Computed values

Nb2RhAl3 in P63/mmc, neutral Nb-on-Al antisite, 36-atom cell, from the pure elements by MACE-MPA-0 (machine-learned potential) -> formation energy E_f 1.38 eV
AgPd2Sr5 in Fmmm, neutral antisite Ag on the Pd sublattice, supercell size: 32 atoms, reference: pure elements by HSE06 (remark: doubtful: it includes the strain energy of another functional's geometry) -> formation energy E_f 1.09 eV
TaW2MoSi8 in C2/m, neutral Ta-on-W antisite, 36-atom cell, from the pure elements by r²SCAN -> formation energy E_f -0.13 eV
argyrodite Li6PO5Cl, neutral Li vacancy, supercell size: 52 atoms, reference: pure elements by PBEsol+D3 (remark: doubtful: it includes the strain energy of another functional's geometry) -> formation energy E_f 5.08 eV
Al2CuPt2Ti in P2/m, neutral Al vacancy (next to 2 Al, 2 Cu, 4 Pt and 2 Ti), supercell size: 36 atoms, reference: pure elements by r2SCAN+SOC (remark: doubtful: it includes the strain energy of another functional's geometry) -> formation energy E_f 2.15 eV
Ga7AlAs7Sb in R3m, neutral Sb-on-Ga antisite (site 3 of 7), 48-atom cell, from the pure elements by r²SCAN -> formation energy E_f 2.72 eV
Sn2GeSi in P6_3mc, neutral antisite Si on the Sn sublattice (next to 1 Si and 3 Sn), supercell size: 32 atoms, reference: pure elements by PET-MAD-S 1.6 (machine-learned potential) -> formation energy E_f -0.12 eV
CaH2ZnSiO5 in Cc, neutral H vacancy (site 2 of 2), supercell size: 40 atoms, reference: pure elements by r²SCAN -> formation energy E_f 3.19 eV
Al3AuY3Si2 in P31m, neutral Au vacancy, supercell size: 54 atoms, reference: pure elements by MACE-MPA-0 (machine-learned potential) -> formation energy E_f 2.11 eV
TiHf5C2N4 in P-3m1, neutral N vacancy (site 2 of 2), supercell size: 36 atoms, reference: pure elements by MACE-MPA-0 (machine-learned potential) -> formation energy E_f 3.31 eV
V3HfO8 in Cm, neutral vanadium vacancy (site 2 of 3), supercell size: 36 atoms, reference: pure elements by GGA-PBEsol -> formation energy E_f 3.72 eV
Ga4InZn3Ca2 in P-4m2, neutral H in an interstitial position, supercell size: 30 atoms, reference: pure elements by r²SCAN -> formation energy E_f 0.36 eV
Pb8S5Se3 in P-1, neutral S vacancy (site 2 of 3), 32-atom cell, from the pure elements by PET-OMAD-S (machine-learned potential) -> formation energy E_f 2.12 eV
SnCdO2 in P1, neutral O vacancy (next to 3 Cd and 1 Sn), supercell size: 24 atoms, reference: pure elements by rev-vdW-DF2 -> formation energy E_f 3.47 eV
TaPd6Bi in P4/mmm, neutral Pd-on-Bi antisite, 32-atom cell, from the pure elements by GGA-PBEsol -> formation energy E_f -0.28 eV
Al7InPAs7 in Cm, neutral Al vacancy (site 1 of 5), supercell size: 32 atoms, reference: pure elements by LDA (remark: doubtful: it includes the strain energy of another functional's geometry) -> formation energy E_f 4.05 eV
AgPd2Hf in P4/mmm, neutral H in an interstitial position, supercell size: 32 atoms, reference: pure elements by HSE06 (remark: doubtful: it includes the strain energy of another functional's geometry) -> formation energy E_f 0.35 eV
Ru6WTa in P4/mmm, neutral B in an interstitial position, supercell size: 32 atoms, reference: pure elements by OFR2 (remark: doubtful: it includes the strain energy of another functional's geometry) -> formation energy E_f -1.21 eV
CrB2 in P63/mmc, neutral Cr vacancy, 48-atom cell, Cr-rich by r²SCAN -> formation energy E_f 3.15 eV
BaSe3 in Pc, neutral Se vacancy (site 1 of 3), 32-atom cell, Se-rich by r²SCAN (remark: doubtful: it relaxed to a cell whose proportions differ from the given one's by over 8%) -> formation energy E_f 0.66 eV
ZrV6Sn4 in C2/m, neutral V-on-Sn antisite (10-fold site), 33-atom cell, from the pure elements by GGA-PBEsol (remark: doubtful: it relaxed to a cell whose proportions differ from the given one's by over 8%) -> formation energy E_f 1.59 eV
Ni2CoTi2Si10 in R-3m, neutral Si vacancy (next to 3 Ni, 6 Si and 1 Ti), supercell size: 45 atoms, reference: pure elements by r²SCAN -> formation energy E_f 1.79 eV
Cs2TiP2 in Ibam, neutral Cs vacancy, 30-atom cell, from the pure elements by r²SCAN -> formation energy E_f 1.93 eV
CuIn5Se8 in C2, neutral Se vacancy (site 3 of 4), 28-atom cell, from the pure elements by WC (remark: doubtful: it includes the strain energy of another functional's geometry) -> formation energy E_f 1.49 eV